Relaxed structures from a DFT study of Os on Hf's site at the I2 stacking fault on (0001) in Hf (P63/mmc)

They can include metastable forms and reference structures, such as a clean host or a free molecule. Learned potentials proposed many of the starting structures, and made any amorphous part.

A guest at one site (Hf119Os), relaxed in r2SCAN:
120
Lattice="9.5955 -5.54 0 0 11.08 0 -1.5993 -0.9233 25.3368" pbc="T T T"
Hf 6.398 -3.691 2.479
Hf 1.603 -0.931 2.483
Hf 4.789 -0.919 2.486
Hf 7.985 -0.93 2.503
Hf 3.184 1.838 2.495
Hf 6.392 1.835 2.478
Hf -0.005 1.854 2.483
Hf 1.598 4.607 2.486
Hf 4.785 4.618 2.478
Hf 7.985 4.61 2.477
Hf 0.003 7.387 2.479
Hf 3.187 7.38 2.503
Hf 4.797 -2.771 5.004
Hf 8 -2.794 5.024
Hf 0.014 0.008 4.981
Hf 3.188 -0.018 5.028
Hf 6.378 -0.01 5.02
Hf 7.985 2.729 4.975
Hf 1.579 2.77 5.028
Hf 4.805 2.774 4.998
Hf -0.002 5.54 5.004
Hf 3.18 5.529 5.02
Hf 6.356 5.55 4.975
Hf 1.58 8.325 5.024
Hf 7.966 4.599 7.426
Hf 6.376 -3.684 7.542
Hf 6.389 1.839 7.548
Hf 3.229 1.864 7.523
Hf 4.787 4.614 7.548
Hf -0.002 7.364 7.542
Hf 1.516 -0.874 7.62
Hf 4.79 -0.945 7.564
Hf 8.008 -0.925 7.56
Hf 0.001 1.75 7.62
Hf 1.577 4.62 7.564
Hf 3.203 7.398 7.56
Os -0.345 -0.199 9.596
Hf 8.054 2.842 10.05
Hf 6.488 5.554 10.05
Hf 4.852 -2.767 10.106
Hf 8.02 -2.709 10.094
Hf 3.22 0.003 10.064
Hf 6.411 0.011 10.094
Hf 1.613 2.787 10.064
Hf 4.793 2.767 10.087
Hf 3.215 5.547 10.094
Hf 0.029 5.586 10.106
Hf 1.664 8.3 10.094
Hf 8.008 -4.596 12.616
Hf 1.585 0.915 12.584
Hf 4.772 0.912 12.635
Hf 8.005 0.969 12.638
Hf 3.175 3.677 12.635
Hf 6.376 3.681 12.644
Hf 4.842 6.448 12.638
Hf 0.024 9.233 12.616
Hf 3.253 -1.864 12.667
Hf 6.436 -1.839 12.653
Hf 0.012 3.749 12.667
Hf 1.625 6.493 12.653
Hf 1.6 -0.912 15.139
Hf 0.011 1.842 15.139
Hf 8.004 4.621 15.124
Hf 6.424 -3.701 15.161
Hf 4.812 -0.915 15.194
Hf 8.01 -0.907 15.192
Hf 3.176 1.834 15.151
Hf 6.396 1.85 15.183
Hf 1.613 4.625 15.194
Hf 4.8 4.614 15.183
Hf 0.007 7.414 15.161
Hf 3.22 7.39 15.192
Hf 8.008 -4.616 17.713
Hf 3.199 -1.838 17.717
Hf 6.402 -1.845 17.716
Hf 1.602 0.925 17.708
Hf 4.803 0.93 17.714
Hf 8.004 0.929 17.713
Hf 0.008 3.689 17.717
Hf 3.207 3.695 17.714
Hf 6.411 3.701 17.714
Hf 1.603 6.467 17.716
Hf 4.806 6.467 17.713
Hf 0.007 9.243 17.713
Hf 6.4 -3.694 20.233
Hf 1.601 -0.922 20.233
Hf 4.799 -0.922 20.237
Hf 7.999 -0.923 20.233
Hf 0.001 1.847 20.233
Hf 3.199 1.847 20.231
Hf 6.398 1.847 20.235
Hf 1.601 4.617 20.237
Hf 4.799 4.617 20.235
Hf 8 4.619 20.229
Hf 0.001 7.39 20.233
Hf 3.201 7.389 20.233
Hf 7.996 -4.617 22.768
Hf 3.199 -1.848 22.769
Hf 6.399 -1.845 22.767
Hf 1.601 0.924 22.764
Hf 4.796 0.924 22.769
Hf 7.998 0.92 22.767
Hf -0.001 3.695 22.769
Hf 3.198 3.691 22.769
Hf 6.4 3.695 22.762
Hf 1.602 6.464 22.767
Hf 4.796 6.466 22.767
Hf -0.001 9.233 22.768
Hf 6.393 -3.69 25.289
Hf 1.597 -0.919 25.29
Hf 4.798 -0.932 25.291
Hf 7.988 -0.93 25.294
Hf 0.002 1.843 25.29
Hf 3.189 1.841 25.292
Hf 6.394 1.848 25.283
Hf 1.592 4.621 25.291
Hf 4.797 4.613 25.283
Hf 7.991 4.614 25.294
Hf 0 7.381 25.289
Hf 3.189 7.382 25.294

A guest at one site (Hf119Os), relaxed in r2SCAN:
120
Lattice="9.5955 -5.54 0 0 11.08 0 -1.5993 -0.9233 25.3368" pbc="T T T"
Hf 6.402 -3.688 2.494
Hf 1.619 -0.908 2.506
Hf 4.798 -0.919 2.492
Hf 8.008 -0.919 2.474
Hf 0.023 1.856 2.506
Hf 3.227 1.863 2.546
Hf 6.392 1.864 2.501
Hf 1.603 4.614 2.492
Hf 4.811 4.604 2.501
Hf 8.015 4.627 2.485
Hf 0.007 7.388 2.494
Hf 3.208 7.394 2.474
Hf 4.795 -2.752 5.006
Hf 8.009 -2.766 5.001
Hf -0.011 -0.006 5.011
Hf 6.429 -0.014 4.981
Hf 7.997 2.773 5.006
Hf 0.014 5.529 5.006
Hf 6.4 5.539 5.006
Hf 3.202 5.575 4.981
Hf 1.608 8.319 5.001
Hf 3.226 0.062 5.079
Hf 4.756 2.746 5.087
Hf 1.666 2.763 5.079
Hf 6.379 -3.674 7.53
Hf 1.55 -0.928 7.525
Hf 4.837 -0.87 7.53
Hf 8.024 -0.933 7.539
Hf -0.029 1.807 7.525
Hf 6.392 1.789 7.514
Hf 1.665 4.624 7.53
Hf 4.745 4.642 7.514
Hf 7.952 4.591 7.533
Hf 0.008 7.362 7.53
Hf 3.204 7.415 7.539
Os 2.622 1.514 7.593
Hf 4.757 2.746 9.95
Hf 3.203 0.021 9.983
Hf 1.62 2.763 9.983
Hf 8.005 -2.784 10.077
Hf 4.805 -2.748 10.073
Hf -0.012 -0.007 10.059
Hf 6.439 -0.015 10.084
Hf 7.984 2.749 10.054
Hf 0.023 5.535 10.073
Hf 6.372 5.54 10.054
Hf 3.207 5.584 10.084
Hf 1.591 8.324 10.077
Hf 7.992 -4.625 12.633
Hf 3.204 -1.828 12.612
Hf 6.404 -1.849 12.649
Hf 1.609 0.929 12.583
Hf 4.792 0.931 12.581
Hf 8.013 0.929 12.64
Hf 0.019 3.689 12.612
Hf 3.202 3.685 12.581
Hf 6.372 3.679 12.576
Hf 1.601 6.47 12.649
Hf 4.811 6.475 12.64
Hf -0.009 9.234 12.633
Hf 3.201 1.848 15.149
Hf 6.404 -3.692 15.186
Hf 1.598 -0.919 15.163
Hf 4.799 -0.912 15.166
Hf 8.01 -0.924 15.177
Hf 0.003 1.843 15.163
Hf 6.392 1.849 15.162
Hf 1.61 4.612 15.166
Hf 4.798 4.611 15.162
Hf 7.984 4.61 15.166
Hf 0.005 7.392 15.186
Hf 3.205 7.399 15.177
Hf 8.005 -4.616 17.712
Hf 3.204 -1.843 17.709
Hf 6.402 -1.841 17.714
Hf 1.608 0.928 17.704
Hf 4.802 0.93 17.707
Hf 7.999 0.927 17.714
Hf 0.006 3.696 17.709
Hf 3.206 3.694 17.707
Hf 6.403 3.697 17.704
Hf 1.607 6.465 17.714
Hf 4.802 6.464 17.714
Hf 0.005 9.24 17.712
Hf 6.403 -3.69 20.237
Hf 1.604 -0.918 20.234
Hf 4.804 -0.919 20.234
Hf 8.001 -0.921 20.238
Hf 0.007 1.848 20.234
Hf 3.202 1.849 20.236
Hf 6.401 1.85 20.234
Hf 1.606 4.62 20.234
Hf 4.803 4.618 20.234
Hf 7.999 4.618 20.236
Hf 0.006 7.39 20.237
Hf 3.203 7.39 20.238
Hf 8.006 -4.611 22.771
Hf 3.204 -1.84 22.77
Hf 6.402 -1.844 22.772
Hf 1.606 0.927 22.781
Hf 4.806 0.929 22.77
Hf 8.003 0.93 22.771
Hf 0.008 3.694 22.77
Hf 3.207 3.698 22.77
Hf 6.405 3.698 22.771
Hf 1.604 6.466 22.772
Hf 4.807 6.466 22.771
Hf 0.01 9.239 22.771
Hf 3.21 -3.687 25.291
Hf 6.408 -3.697 25.298
Hf -1.587 -0.916 25.295
Hf 1.604 -0.92 25.302
Hf 4.8 -0.916 25.293
Hf 0.005 1.849 25.302
Hf 3.203 1.849 25.304
Hf 6.401 1.846 25.296
Hf -1.588 4.623 25.291
Hf 1.607 4.615 25.293
Hf 4.799 4.62 25.296
Hf 0.002 7.398 25.298

A guest at one site (Hf119Os), relaxed in r2SCAN:
120
Lattice="9.5955 -5.54 0 0 11.08 0 -1.5993 -0.9233 25.3368" pbc="T T T"
Hf 3.226 0.061 0.026
Hf 4.754 2.744 0.025
Hf 1.665 2.763 0.026
Hf 6.378 -3.673 2.475
Hf 1.544 -0.938 2.473
Hf 4.828 -0.873 2.476
Hf 8.016 -0.925 2.475
Os 2.603 1.503 2.487
Hf -0.041 1.806 2.473
Hf 6.358 1.799 2.474
Hf 1.658 4.617 2.476
Hf 4.737 4.607 2.474
Hf 7.965 4.599 2.474
Hf 0.008 7.36 2.475
Hf 3.207 7.404 2.475
Hf 3.221 0.056 4.915
Hf 4.749 2.742 4.908
Hf 1.659 2.761 4.915
Hf 8.007 -2.77 4.988
Hf 4.794 -2.749 4.988
Hf -0.006 -0.003 4.975
Hf 6.425 -0.011 5.005
Hf 7.989 2.767 4.972
Hf 0.016 5.526 4.988
Hf 6.391 5.535 4.972
Hf 3.203 5.57 5.005
Hf 1.604 8.319 4.988
Hf 6.4 -3.692 7.51
Hf 1.615 -0.911 7.501
Hf 4.798 -0.921 7.516
Hf 8.004 -0.922 7.528
Hf 0.018 1.854 7.501
Hf 3.225 1.862 7.457
Hf 6.39 1.862 7.504
Hf 1.602 4.615 7.516
Hf 4.808 4.603 7.504
Hf 8.011 4.625 7.509
Hf 0.002 7.388 7.51
Hf 3.204 7.393 7.528
Hf 4.806 -2.769 10.066
Hf 8.004 -2.769 10.059
Hf 0.005 0.003 10.061
Hf 3.203 0 10.058
Hf 6.406 0.005 10.064
Hf 1.602 2.774 10.058
Hf 4.803 2.773 10.053
Hf 8 2.771 10.059
Hf 0.005 5.547 10.066
Hf 3.207 5.545 10.064
Hf 6.4 5.543 10.059
Hf 1.604 8.316 10.059
Hf 8.001 -4.614 12.631
Hf 3.204 -1.84 12.631
Hf 6.403 -1.842 12.633
Hf 1.605 0.927 12.628
Hf 4.802 0.926 12.63
Hf 8.001 0.928 12.634
Hf 0.008 3.695 12.631
Hf 3.203 3.696 12.63
Hf 6.401 3.695 12.631
Hf 1.606 6.467 12.633
Hf 4.805 6.465 12.634
Hf 0.005 9.237 12.631
Hf 6.403 -3.69 15.184
Hf 1.603 -0.919 15.182
Hf 4.804 -0.921 15.181
Hf 8.001 -0.921 15.184
Hf 0.005 1.848 15.182
Hf 3.202 1.848 15.182
Hf 6.401 1.85 15.182
Hf 1.604 4.62 15.181
Hf 4.803 4.618 15.182
Hf 7.999 4.618 15.182
Hf 0.006 7.39 15.184
Hf 3.203 7.389 15.184
Hf 8.005 -4.612 17.725
Hf 3.204 -1.841 17.724
Hf 6.402 -1.844 17.725
Hf 1.606 0.927 17.735
Hf 4.806 0.928 17.724
Hf 8.003 0.929 17.725
Hf 0.007 3.695 17.724
Hf 3.207 3.698 17.724
Hf 6.404 3.698 17.727
Hf 1.604 6.466 17.725
Hf 4.806 6.466 17.725
Hf 0.008 9.238 17.725
Hf 4.8 -0.918 20.244
Hf 8.005 -0.917 20.245
Hf 1.605 4.616 20.244
Hf 8.006 4.622 20.25
Hf 3.208 7.391 20.245
Hf 6.406 -3.696 20.251
Hf 1.603 -0.921 20.252
Hf 0.004 1.848 20.252
Hf 3.202 1.849 20.253
Hf 6.4 1.847 20.251
Hf 4.8 4.619 20.251
Hf 0.002 7.396 20.251
Hf 8.018 -4.606 22.793
Hf 3.197 -1.842 22.778
Hf 6.404 -1.844 22.765
Hf 1.625 0.938 22.834
Hf 4.792 0.939 22.788
Hf 8.001 0.927 22.785
Hf 0.003 3.689 22.778
Hf 3.209 3.681 22.788
Hf 6.413 3.702 22.782
Hf 1.605 6.469 22.765
Hf 4.803 6.465 22.785
Hf 0.02 9.247 22.793
Hf 3.196 -3.669 25.29
Hf 6.41 -3.694 25.29
Hf 4.825 -0.934 25.271
Hf 6.391 1.843 25.305
Hf -1.58 4.602 25.29
Hf 1.603 4.646 25.271
Hf 4.791 4.613 25.305
Hf 7.991 4.613 25.301
Hf 0.006 7.398 25.29

A guest at one site (Hf119Os), relaxed in r2SCAN:
120
Lattice="9.5955 -5.54 0 0 11.08 0 -1.5993 -0.9233 25.3368" pbc="T T T"
Hf 1.561 -0.877 2.42
Hf 0.021 1.79 2.42
Hf 8.046 4.645 2.41
Hf 6.354 -3.67 2.486
Hf 4.786 -0.912 2.46
Hf 8.004 -0.947 2.452
Hf 3.221 1.86 2.482
Hf 6.415 1.857 2.465
Hf 1.603 4.601 2.46
Hf 4.816 4.627 2.465
Hf -0.001 7.337 2.486
Hf 3.181 7.405 2.452
Hf 0.018 0.01 4.928
Hf 4.794 -2.769 4.991
Hf 8.01 -2.777 4.97
Hf 3.196 -0.005 4.98
Hf 6.402 -0.004 4.969
Hf 1.594 2.77 4.98
Hf 4.797 2.77 4.991
Hf 7.997 2.781 4.979
Hf -0.001 5.536 4.991
Hf 3.198 5.546 4.969
Hf 6.407 5.535 4.979
Hf 1.6 8.325 4.97
Hf 6.403 -3.693 7.522
Hf 1.605 -0.924 7.519
Hf 4.802 -0.916 7.519
Hf 7.996 -0.929 7.516
Hf 3.198 1.846 7.522
Hf 6.405 1.848 7.516
Hf 0.002 1.852 7.519
Hf 1.607 4.616 7.519
Hf 4.802 4.623 7.516
Hf 7.997 4.617 7.518
Hf 0.003 7.392 7.522
Hf 3.194 7.389 7.516
Hf 4.801 -2.769 10.067
Hf 7.998 -2.769 10.068
Hf 0.002 0.001 10.054
Hf 3.2 0.001 10.07
Hf 6.4 0.001 10.066
Hf 1.601 2.771 10.07
Hf 4.798 2.77 10.067
Hf 7.998 2.773 10.068
Hf 0.003 5.542 10.067
Hf 3.2 5.542 10.066
Hf 6.4 5.54 10.068
Hf 1.601 8.311 10.068
Hf 8.001 -4.616 12.638
Hf 3.204 -1.846 12.641
Hf 6.4 -1.843 12.639
Hf 1.603 0.925 12.636
Hf 4.801 0.925 12.64
Hf 8 0.924 12.637
Hf 0.004 3.698 12.641
Hf 3.201 3.695 12.64
Hf 6.4 3.695 12.637
Hf 1.604 6.464 12.639
Hf 4.8 6.466 12.637
Hf 0.003 9.237 12.638
Hf 6.399 -3.693 15.187
Hf 1.601 -0.922 15.186
Hf 4.801 -0.921 15.191
Hf 7.998 -0.921 15.188
Hf 0.002 1.847 15.186
Hf 3.199 1.847 15.189
Hf 6.4 1.85 15.188
Hf 1.603 4.619 15.191
Hf 4.802 4.617 15.188
Hf 7.998 4.618 15.195
Hf 0.001 7.389 15.187
Hf 3.201 7.387 15.188
Hf 7.999 -4.614 17.729
Hf 6.398 -1.851 17.731
Hf 3.204 -1.84 17.728
Hf 1.6 0.924 17.724
Hf 4.806 0.925 17.732
Hf 7.999 0.928 17.725
Hf 0.008 3.695 17.728
Hf 3.204 3.7 17.732
Hf 6.402 3.696 17.731
Hf 1.596 6.466 17.731
Hf 4.803 6.463 17.725
Hf 0.003 9.235 17.729
Hf 1.597 -0.927 20.248
Hf 7.996 -0.926 20.239
Hf -0.005 1.847 20.248
Hf 3.198 1.847 20.24
Hf 3.196 7.388 20.239
Hf 6.411 -3.701 20.257
Hf 4.804 -0.926 20.262
Hf 6.399 1.859 20.251
Hf 1.6 4.624 20.262
Hf 4.81 4.612 20.251
Hf 8.015 4.627 20.302
Hf 0.001 7.403 20.257
Hf 8.018 -4.673 22.819
Hf 6.404 -1.871 22.786
Hf 3.186 -1.835 22.78
Hf 1.622 0.937 22.755
Hf 4.817 0.935 22.775
Hf 7.995 0.873 22.751
Hf 0.004 3.677 22.78
Hf 3.218 3.704 22.775
Hf 6.451 3.724 22.832
Hf 1.582 6.482 22.786
Hf 4.753 6.488 22.751
Hf -0.038 9.281 22.819
Hf 6.38 -3.763 25.283
Hf 3.184 -3.673 25.284
Hf 1.571 -0.868 25.284
Hf 4.806 -0.922 25.284
Hf 0.034 1.794 25.284
Hf 6.455 1.837 25.285
Hf 3.234 1.867 25.284
Os 7.634 4.408 25.294
Hf -1.589 4.594 25.284
Hf 1.605 4.623 25.284
Hf 4.818 4.672 25.285
Hf -0.069 7.407 25.283

A guest at one site (Hf119Os), relaxed in r2SCAN:
120
Lattice="9.5955 -5.54 0 0 11.08 0 -1.5993 -0.9233 25.3368" pbc="T T T"
Hf 6.4 -3.681 2.476
Hf 1.594 -0.912 2.481
Hf 4.799 -0.91 2.483
Hf 7.997 -0.916 2.487
Hf 0.001 1.851 2.487
Hf 3.197 1.859 2.477
Hf 6.402 1.859 2.488
Hf 1.599 4.624 2.486
Hf 4.797 4.63 2.482
Hf 8.002 4.628 2.482
Hf 0 7.4 2.484
Hf 3.194 7.399 2.49
Hf 4.794 -2.759 4.994
Hf 8.008 -2.761 5.014
Hf 3.192 0.01 4.998
Hf 6.401 0.017 5.01
Hf 1.585 2.779 5.015
Hf 4.801 2.781 4.994
Hf 7.994 2.801 5.019
Hf 6.401 5.55 4.997
Hf -0.001 5.561 5.003
Hf 3.192 5.556 5.01
Hf 1.599 8.342 5.019
Hf -0.001 0.021 5.074
Hf 6.367 -3.663 7.501
Hf 4.795 -0.902 7.525
Hf 8.007 -0.914 7.539
Hf 3.23 1.877 7.502
Hf 1.589 4.626 7.539
Hf 4.802 4.637 7.524
Hf 0.001 7.395 7.537
Hf 1.587 -0.862 7.557
Hf -0.001 1.816 7.572
Hf 6.418 1.882 7.551
Hf 8.008 4.678 7.557
Hf 3.178 7.422 7.55
Hf 3.244 0.041 10.031
Hf 6.349 5.581 10.03
Hf 7.988 -2.751 10.053
Hf 4.789 -2.727 10.071
Hf 6.397 0.015 10.068
Hf 1.604 2.789 10.054
Hf 4.804 2.813 10.071
Hf 8.023 2.864 10.097
Hf -0.002 5.533 10.092
Hf 3.196 5.554 10.068
Hf 1.571 8.4 10.098
Os 0.003 -0.449 10.55
Hf 8.05 -4.685 12.527
Hf 1.547 0.86 12.53
Hf 3.21 -1.863 12.635
Hf 6.421 -1.876 12.609
Hf 4.77 0.891 12.614
Hf 7.986 0.903 12.636
Hf 3.174 3.663 12.61
Hf 6.384 3.676 12.636
Hf 1.609 6.443 12.636
Hf 4.825 6.431 12.613
Hf 0 3.701 12.661
Hf 0 9.162 12.722
Hf 6.419 -3.709 15.146
Hf -0.001 1.801 15.146
Hf 3.174 1.831 15.148
Hf 1.624 -0.917 15.175
Hf 4.809 -0.948 15.174
Hf 7.978 -0.935 15.186
Hf 6.403 1.839 15.177
Hf 1.614 4.605 15.186
Hf 4.783 4.592 15.174
Hf 7.968 4.622 15.174
Hf -0.002 7.324 15.214
Hf 3.189 7.379 15.177
Hf 7.997 -4.622 17.704
Hf 3.199 -1.856 17.719
Hf 6.394 -1.863 17.717
Hf 1.598 0.918 17.704
Hf 4.796 0.913 17.698
Hf 7.989 0.909 17.724
Hf 0 3.681 17.707
Hf 3.202 3.678 17.718
Hf 6.397 3.683 17.719
Hf 1.606 6.449 17.724
Hf 4.801 6.453 17.697
Hf 0 9.225 17.702
Hf 6.392 -3.704 20.23
Hf 1.594 -0.931 20.232
Hf 4.799 -0.925 20.236
Hf 7.999 -0.936 20.235
Hf -0.001 1.843 20.23
Hf 3.2 1.835 20.229
Hf 6.388 1.839 20.236
Hf 1.593 4.606 20.238
Hf 4.794 4.615 20.235
Hf 7.999 4.609 20.231
Hf -0.001 7.386 20.237
Hf 3.203 7.379 20.235
Hf 7.996 -4.617 22.764
Hf 3.198 -1.846 22.765
Hf 6.397 -1.847 22.766
Hf 1.599 0.924 22.761
Hf 4.798 0.923 22.769
Hf 7.996 0.922 22.764
Hf 0 3.693 22.77
Hf 3.199 3.693 22.765
Hf 6.399 3.694 22.765
Hf 1.6 6.463 22.767
Hf 4.798 6.463 22.766
Hf -0.001 9.234 22.768
Hf 7.994 -6.457 25.295
Hf 3.195 -3.688 25.287
Hf 6.398 -3.688 25.29
Hf 1.599 -0.917 25.289
Hf 4.798 -0.921 25.292
Hf 7.993 -0.917 25.289
Hf -0.001 1.85 25.29
Hf 3.196 1.852 25.287
Hf 6.398 1.853 25.291
Hf 1.599 4.622 25.292
Hf 4.798 4.619 25.289
Hf -0.002 7.391 25.291

A guest at one site (Hf119Os), relaxed in r2SCAN:
120
Lattice="9.5955 -5.54 0 0 11.08 0 -1.5993 -0.9233 25.3368" pbc="T T T"
Hf 6.4 -3.691 2.494
Hf 1.618 -0.917 2.5
Hf 4.781 -0.917 2.5
Hf 7.999 -0.925 2.473
Hf 3.199 1.823 2.544
Hf 0.005 1.855 2.492
Hf 6.394 1.855 2.491
Hf 1.604 4.602 2.505
Hf 4.795 4.603 2.505
Hf 7.996 4.615 2.473
Hf -0.001 7.39 2.494
Hf 3.199 7.376 2.485
Hf 4.795 -2.765 5.005
Hf 8.012 -2.769 5.005
Hf -0.029 -0.013 4.979
Hf 6.424 -0.012 4.979
Hf 7.978 2.771 5.005
Hf 0.002 5.535 5
Hf 6.393 5.534 5
Hf 3.198 5.56 5.01
Hf 1.6 8.316 5.005
Hf 3.197 0.055 5.084
Hf 1.638 2.723 5.076
Hf 4.757 2.721 5.078
Hf 6.422 -3.678 7.529
Hf 1.552 -0.881 7.514
Hf 4.846 -0.882 7.514
Hf 8.018 -0.932 7.539
Hf 0.028 1.797 7.529
Hf 6.37 1.796 7.53
Hf 7.975 4.608 7.538
Hf 1.619 4.671 7.523
Hf 4.778 4.669 7.524
Hf -0.025 7.402 7.529
Hf 3.199 7.448 7.532
Os 3.196 2.522 7.593
Hf 3.198 0.054 9.95
Hf 1.616 2.763 9.983
Hf 4.78 2.762 9.984
Hf 8.01 -2.78 10.071
Hf 4.81 -2.743 10.054
Hf -0.035 -0.022 10.082
Hf 6.428 -0.023 10.084
Hf 7.979 2.76 10.071
Hf 0.015 5.547 10.076
Hf 6.378 5.545 10.076
Hf 3.197 5.561 10.057
Hf 1.584 8.337 10.054
Hf 7.99 -4.614 12.646
Hf 6.401 -1.856 12.64
Hf 3.198 -1.81 12.575
Hf 1.609 0.933 12.58
Hf 4.788 0.933 12.582
Hf 8.002 0.927 12.647
Hf 0.014 3.686 12.611
Hf 3.198 3.69 12.583
Hf 6.383 3.687 12.612
Hf 1.605 6.479 12.634
Hf 4.792 6.478 12.635
Hf -0.004 9.224 12.639
Hf 3.198 1.851 15.148
Hf 6.395 -3.695 15.185
Hf 1.604 -0.915 15.161
Hf 4.791 -0.915 15.161
Hf 8.003 -0.928 15.177
Hf 0.007 1.846 15.165
Hf 6.388 1.845 15.166
Hf 1.604 4.62 15.162
Hf 4.791 4.621 15.163
Hf 7.988 4.612 15.177
Hf 0 7.386 15.185
Hf 3.198 7.407 15.167
Hf 7.998 -4.613 17.714
Hf 3.198 -1.843 17.705
Hf 6.395 -1.843 17.711
Hf 1.602 0.925 17.705
Hf 4.797 0.926 17.706
Hf 7.994 0.926 17.715
Hf 0.003 3.695 17.708
Hf 3.199 3.693 17.705
Hf 6.396 3.695 17.707
Hf 1.602 6.463 17.71
Hf 4.796 6.464 17.713
Hf 0.004 9.238 17.713
Hf 6.396 -3.692 20.238
Hf 1.599 -0.92 20.237
Hf 4.798 -0.922 20.233
Hf 7.996 -0.925 20.236
Hf 0.002 1.846 20.233
Hf 3.196 1.848 20.232
Hf 6.395 1.848 20.236
Hf 1.6 4.619 20.234
Hf 4.796 4.616 20.234
Hf 7.994 4.616 20.234
Hf 0.001 7.387 20.236
Hf 3.196 7.389 20.234
Hf 8 -4.615 22.77
Hf 3.199 -1.846 22.769
Hf 6.397 -1.842 22.771
Hf 1.601 0.926 22.779
Hf 4.795 0.926 22.769
Hf 8 0.923 22.77
Hf 0.001 3.692 22.77
Hf 3.2 3.691 22.77
Hf 6.399 3.698 22.77
Hf 1.6 6.464 22.771
Hf 4.796 6.463 22.77
Hf 0.001 9.234 22.771
Hf 3.201 -3.689 25.295
Hf 6.397 -3.7 25.29
Hf -1.595 -0.921 25.293
Hf 1.599 -0.921 25.302
Hf 4.792 -0.921 25.293
Hf 0.001 1.848 25.301
Hf 3.197 1.849 25.302
Hf 6.396 1.841 25.29
Hf -1.591 4.616 25.297
Hf 1.599 4.61 25.295
Hf 4.788 4.616 25.297
Hf -0.003 7.391 25.295

A guest at one site (Hf119Os), relaxed in r2SCAN:
120
Lattice="9.5955 -5.54 0 0 11.08 0 -1.5993 -0.9233 25.3368" pbc="T T T"
Hf 3.197 0.058 0.022
Hf 1.638 2.725 0.025
Hf 4.76 2.723 0.025
Hf 6.425 -3.675 2.474
Hf 1.578 -0.854 2.473
Hf 4.821 -0.854 2.472
Hf 8.008 -0.928 2.473
Hf 0.03 1.807 2.475
Hf 6.37 1.807 2.475
Os 3.197 2.544 2.487
Hf 7.986 4.612 2.473
Hf 1.614 4.683 2.472
Hf 4.783 4.681 2.471
Hf -0.025 7.405 2.473
Hf 3.2 7.434 2.471
Hf 3.198 0.064 4.908
Hf 1.637 2.731 4.913
Hf 4.759 2.731 4.912
Hf 4.796 -2.755 4.971
Hf 8.015 -2.77 4.986
Hf -0.025 -0.011 5.003
Hf 6.419 -0.012 5.004
Hf 7.975 2.77 4.986
Hf 0.004 5.538 4.987
Hf 6.39 5.537 4.986
Hf 3.197 5.554 4.972
Hf 1.6 8.324 4.97
Hf 6.398 -3.686 7.508
Hf 1.617 -0.914 7.502
Hf 4.781 -0.914 7.504
Hf 7.999 -0.92 7.526
Hf 3.198 1.827 7.456
Hf 0.003 1.856 7.514
Hf 6.396 1.856 7.514
Hf 1.602 4.607 7.5
Hf 4.796 4.608 7.5
Hf 7.994 4.619 7.526
Hf 0.001 7.394 7.508
Hf 3.199 7.378 7.507
Hf 4.799 -2.766 10.057
Hf 7.992 -2.769 10.064
Hf 0 -0.002 10.061
Hf 3.198 0.003 10.052
Hf 6.397 -0.001 10.062
Hf 1.597 2.774 10.056
Hf 4.799 2.775 10.055
Hf 7.999 2.77 10.064
Hf 0.003 5.542 10.057
Hf 3.198 5.543 10.057
Hf 6.393 5.542 10.057
Hf 1.598 8.314 10.057
Hf 7.997 -4.615 12.632
Hf 3.198 -1.841 12.63
Hf 6.395 -1.845 12.631
Hf 1.6 0.926 12.628
Hf 4.799 0.927 12.628
Hf 7.996 0.925 12.633
Hf 0.004 3.695 12.63
Hf 3.199 3.697 12.626
Hf 6.394 3.695 12.629
Hf 1.6 6.466 12.628
Hf 4.798 6.467 12.63
Hf 0.003 9.236 12.632
Hf 6.396 -3.692 15.182
Hf 1.599 -0.92 15.182
Hf 4.797 -0.922 15.179
Hf 7.995 -0.924 15.182
Hf 0 1.847 15.179
Hf 3.197 1.849 15.177
Hf 6.396 1.848 15.181
Hf 1.599 4.62 15.18
Hf 4.797 4.618 15.18
Hf 7.995 4.617 15.18
Hf 0.001 7.387 15.182
Hf 3.197 7.389 15.18
Hf 8 -4.615 17.723
Hf 3.199 -1.846 17.723
Hf 6.398 -1.842 17.722
Hf 1.601 0.926 17.732
Hf 4.796 0.926 17.722
Hf 8 0.925 17.724
Hf 0.001 3.694 17.724
Hf 3.2 3.694 17.724
Hf 6.398 3.698 17.722
Hf 1.601 6.465 17.724
Hf 4.796 6.465 17.724
Hf 0 9.234 17.723
Hf 6.396 -3.696 20.243
Hf 4.794 -0.921 20.242
Hf 8.003 -0.923 20.249
Hf 6.397 1.844 20.242
Hf 1.599 4.613 20.247
Hf 4.79 4.618 20.248
Hf 7.999 4.619 20.244
Hf -0.001 7.392 20.249
Hf 3.199 7.392 20.249
Hf 1.598 -0.919 20.251
Hf 0.001 1.849 20.25
Hf 3.197 1.85 20.25
Hf 8.003 -4.607 22.776
Hf 3.183 -1.839 22.785
Hf 6.4 -1.843 22.762
Hf 1.6 0.903 22.832
Hf 4.794 0.933 22.776
Hf 7.999 0.929 22.783
Hf 0.003 3.679 22.791
Hf 3.198 3.68 22.792
Hf 6.397 3.697 22.763
Hf 1.601 6.456 22.78
Hf 4.799 6.469 22.784
Hf 0.017 9.241 22.786
Hf 3.199 -3.677 25.303
Hf 6.419 -3.694 25.289
Hf 4.82 -0.932 25.268
Hf 6.374 1.845 25.289
Hf -1.593 4.614 25.288
Hf 1.598 4.631 25.298
Hf 4.79 4.614 25.288
Hf 7.973 4.608 25.269
Hf 0 7.403 25.303
